compound; space group; functional; cell volume per atom [A^3/atom]
Ga2InSb2; P-3m1; r2SCAN meta-GGA; 27.5